Pnma Ni2Si(001) on P4/nmm SrTiN2(001)
functional: r2SCAN+rVV10
shortest nearest-neighbour distance across the interface: 1.76 angstrom
interfacial dipole: 3.57 eV

MgTa2Ni9 in P4/mmm, No. 123
functional: r²SCAN
net magnetization: 0.00 Bohr magnetons per atom

rhombohedral AlF3(10-14) on top of tetragonal CaO2(001)
functional: r2SCAN+rVV10
work of separation: 0.586 J/m2
shortest nearest-neighbour distance across the interface: 1.86 angstrom
interfacial dipole: 1.45 eV

orthorhombic Zn2SnO4(100) [spinel (110)] on top of cubic HfO2(110), lattice match 2
functional: r2SCAN+rVV10
work of separation: 2.39 J/m2
shortest nearest-neighbour distance across the interface: 1.93 angstrom
interfacial dipole: 1.41 eV